Simulation summary

With r²SCAN+rVV10, we obtain for a surface Ru atom (bonded to 9 Ru, and to O of the adsorbate; level with the adsorbate-free surface's top heavy atom; one of 2 alike) beside reacted Cr(CO)6 (split into C4CrO4 (on Ru) and 2 × CO (on Ru)) on adsorbate-free Ru(0001) (areal coverage of 0.99 per square nanometer) (remark: other products may be lower) a shortest Ru–Ru bond of 2.58 Å, a maximum bond distance r_max(Ru–Ru) of 2.73 Å and a d(Ru–O_ads) of 2.24 Å. With ωB97M-V//PBE0-D3(BJ), we obtain for the gas-phase reaction NbH(OEt)4 → Nb(OEt)3 + EtOH (remark: not checked against measurements; the saddle lies below the separated products) a one-step activation enthalpy at 298 K of 198.1 kJ mol⁻¹, a Δ‡G (one step, 298 K, 1 bar) of 195 kJ mol⁻¹, a Δ‡G (one step, 500 K, 1 bar) of 194 kJ mol⁻¹ and a Δ‡G (one step, 700 K, 1 bar) of 193 kJ mol⁻¹. Calculations on Sn on Ga's site next to interstitial H in beta-Ga2O3 (C2/m) (charge 0, at a 6-fold site of Ga, Cs symmetry, local vibrational mode: the highest of 3, an asymmetric Ga-H-Ga stretch) with r2SCAN yield a harmonic vibrational frequency of 1680 cm-1 and an ω_harm (defect H → D) of 1207 cm-1. With r²SCAN on r²SCAN+rVV10 geometries, we obtain for the adsorbed product of the step SiMe3(NMe2) → SiMe3* + NMe2* on clean (110) surface of InP (areal coverage of 0.68 per square nanometer) (remark: the product may have lower forms) a vacuum level (VL) shift due to the adsorbate, referenced to the adsorbate-free surface of -0.31 eV.